Within DFT (r2SCAN), LiNa$_3$B$_4$C$_4$ (space group #187) (remark: doubtful: the gap is so narrow that the bands may be inverted) is found to have a hole mass (harmonic mean over directions) of 0.351 m_e.
Within DFT (PBEsol), CdZn$_7$Hg$_2$S$_4$Se$_6$ (space group #8) is found to have a hole mass (harmonic mean over directions) of 0.233 m_e and an energy of mixing from HgZn4S2Se3 and HgCd4S2Se3 in the R3m structure of 6.508 meV/atom.
TiZr$_2$HfS$_2$O$_6$ (space group #5) was studied in rMS-RPBEl (remark: doubtful), where its hole mass (harmonic mean over directions) equals 1.030 m_e.
Within PBEsol+U, IrCuS$_2$ (space group #11) (remark: doubtful) is found to have a hole mass (harmonic mean over directions) of 0.796 m_e.
Within r2SCAN+D3(BJ), HfZr2S3Se3 (space group R3) is found to have a hole mass (harmonic mean over directions) of 0.347 m_e.
PdBa$_2$Se (space group #166) was studied in DFT (LDA), where its hole mass (harmonic mean over directions) equals 0.374 m_e.
Zr$_2$SSe$_3$ (space group #31) was studied in rVV10, where its hole mass (harmonic mean over directions) equals 0.285 m_e, its shear modulus (Hill average) equals 18.60 GPa, its Young's modulus (Hill average) equals 47.39 GPa and its Poisson's ratio (Hill average) equals 0.274.
Within rVV10, a sheet of TeSe2 (space group C2) (2 layers) is found to have a hole mass (harmonic mean over directions) of 0.397 m_e.
In2GaB7N10 (space group P1) was studied in DFT (r2SCAN) (remark: doubtful), where its hole mass (harmonic mean over directions) equals 1.189 m_e.
Within SG4, Ta$_2$Sr$_3$Ba$_3$N$_6$ (space group #6) (remark: doubtful) is found to have a hole mass (harmonic mean over directions) of 1.292 m_e.
Ca2SnS3O (space group Pmc21) was studied in DFT (LDA), where its hole mass (harmonic mean over directions) equals 0.627 m_e.
Ir$_2$I$_5$Br (space group #8) was studied in rev-vdW-DF2 (remark: doubtful), where its hole mass (harmonic mean over directions) equals 1.767 m_e.
Within MS2, a sheet of Mo$_2$Nb$_2$O$_{11}$ (space group #166) (1 monolayer) (remark: doubtful) is found to have a hole mass (harmonic mean over directions) of 1.520 m_e.
Zn$_2$HgCdTe$_3$Se (space group #6) was studied in PBEsol+D3(BJ), where its hole mass (harmonic mean over directions) equals 0.107 m_e.
Within r2SCAN+rVV10, TlLi$_2$I$_3$ (space group #115) (remark: doubtful) is found to have a hole mass (harmonic mean over directions) of 0.897 m_e.
Within DFT (r2SCAN), LiNa$_3$N$_{12}$ (space group #12) is found to have a hole mass (harmonic mean over directions) of 2.152 m_e and an energy of mixing from LiN3 and NaN3 in the C2/m structure of 10.11 meV/atom.